SnMg2O4 [C2/m] by MVS -> hole conductivity effective mass (directional harmonic mean) 2.515 mₑ
Sn2CaBa3O9 [P-3m1] by MACE-MPA-0 (machine-learned potential) -> arithmetic mean of the Voigt and Reuss shear moduli 48.84 GPa, VRH Young's modulus 126.0 GPa, elastic stiffness c11 159.3 GPa, elastic stiffness c12 63.64 GPa, elastic stiffness c13 74.54 GPa, elastic stiffness c33 154.2 GPa